- Os1 Sb3 Ta1 (space group P-4c2), (113) surface: DFT (r2SCAN) (remark: may be polar) surface energy 0.67 J/m2
- Ag2 Ba1 Li1 Mg2 Sb4 Y1 (space group P21/m), (101) surface: DFT (r2SCAN) surface energy 0.43 J/m2
- Bi1 Nb1 O6 Rb2 (space group Fm-3m), (211) surface: DFT (r2SCAN) surface energy 0.58 J/m2
- Ca3 Sn1 Te4 (space group Pm-3m), (210) surface: r2SCAN+rVV10 surface energy 0.60 J/m2
- K3 Mo2 Na1 O8 (space group P-3m1), (10-10) surface: r2SCAN+rVV10 surface energy 0.49 J/m2
- Ag1 In1 Se4 Sn1 (space group I-4), (103) surface: r2SCAN+rVV10 surface energy 0.57 J/m2
- Mo1 Ta1 (space group Cmmm), (151) surface: DFT (r2SCAN) surface energy 3.16 J/m2
- Cd5 I4 P2 (space group P31m), (10-10) surface: r2SCAN+rVV10 surface energy 0.32 J/m2
- Ba4 Cu1 Ga1 N4 (space group Cmmm), (010) surface: r2SCAN+rVV10 surface energy 0.69 J/m2
- C2 Mo2 Nb1 (space group R-3m), (01-15) surface: DFT (r2SCAN) surface energy 1.70 J/m2
- C3 Re1 W2 (space group P-6m2), (10-11) surface: DFT (r2SCAN) surface energy 3.54 J/m2
- ordered NiSb0.5As0.5 (space group P-6m2), (10-11) surface, spin-restricted: r2SCAN+rVV10 surface energy 1.00 J/m2
- Hf1 O8 Sn3 (space group P2/m), (100) surface: DFT (r2SCAN) surface energy 1.48 J/m2
- CsIn5Te8 (space group P2), (001) surface: r2SCAN+rVV10 surface energy 0.20 J/m2
- Ni9 Pt1 (space group I4/mmm), (112) surface: DFT (r2SCAN) surface energy 1.76 J/m2
- N2 Sr1 Ti1 (space group P4/nmm), (001) surface: DFT (r2SCAN) surface energy 0.75 J/m2